Simulation summary

Compound	Space group	Functional	Result
Al2 Ba1 Ge1 In1	Imm2	HSEsol	average volume per atom 24 Å^3/atom
MoWO4Cl4	Pm	r²SCAN+rVV10	formation enthalpy -1.7 eV atom⁻¹